{"compound": "orthorhombic ordered Ge0.1Si0.9", "space_group": "Imm2", "method": "PBEsol", "remark": "doubtful", "electron effective mass [m₀]": 0.27}
{"compound": "Ba2CaAu", "space_group": "P4/mmm", "method": "HSE06", "mean atomic volume [Å3/atom]": 43.3}
{"compound": "orthorhombic Rh2Sn3Pb", "space_group": "Fmm2", "method": "HSE06", "bulk elastic modulus [GPa]": 118}
{"compound": "BaAl2S4", "space_group": "I422", "method": "GW (G0W0 from HSE06)", "computed E_g^dir [eV]": 5.476, "experiment": "BaAl2S4 (cubic, Pa-3): band gap 4.1 eV"}
{"compound": "Ba2ScZrO6", "space_group": "Fm-3m", "method": "AM05+U", "computed bandgap [eV]": 0.00}
{"compound": "cubic Mg4Se3O", "space_group": "Pm-3m", "method": "HSE06", "computed bandgap [eV]": 2.48}
{"compound": "orthorhombic Rb2PtSe2", "space_group": "Immm", "system": "biaxially strained by +2.4% in the (100) plane", "method": "SOGGA", "mean atomic volume [Å3/atom]": 29.5}
{"compound": "B3N2As", "space_group": "I-4m2", "system": "+2.25% uniaxial strain along [110], other dimensions held", "method": "PBEsol", "computed E_g^dir [eV]": 0.829}
{"compound": "cubic V4FeW3", "space_group": "Im-3m", "system": "sheared by +3.6% between the [110] and [001] axes", "method": "r²SCAN+rVV10", "density of states within about 0.2 eV of the Fermi energy [states/eV per atom]": 0.473}
{"compound": "tetragonal Hf2LiIn", "space_group": "P4/mmm", "method": "WC", "formation energy [eV/atom]": 0.08}
{"compound": "monoclinic Rb2TiCl2Br4", "space_group": "C2/m", "method": "HSE06", "computed E_g^dir [eV]": 2.806}
{"compound": "tetragonal Cs2K2OI2", "space_group": "I4/mmm", "method": "PBEsol", "remark": "doubtful", "hole conductivity effective mass (directional harmonic mean) [m₀]": 2.504}
{"compound": "cubic Sr2Sn", "space_group": "Fm-3m", "method": "PBEsol", "C44 [GPa]": 13.67, "ν_H": 0.248, "polycrystalline longitudinal sound velocity [km s⁻¹]": 3.517, "v_t (polycrystal) [km s⁻¹]": 2.035, "Debye temperature (elastic) [K]": 194.3}
{"compound": "rhombohedral SrPbSn2O6", "space_group": "R3", "system": "uniaxially strained by +1.6% along [0001]", "method": "DD-r²SCANH+SOC", "computed bandgap [eV]": 4.45}
{"compound": "orthorhombic Hf2TaNbGe2", "space_group": "Immm", "method": "HSE06", "mean atomic volume [Å3/atom]": 18.2}
{"compound": "monoclinic CsRbBi2S4", "space_group": "C2", "method": "AM05", "computed bandgap [eV]": 1.77}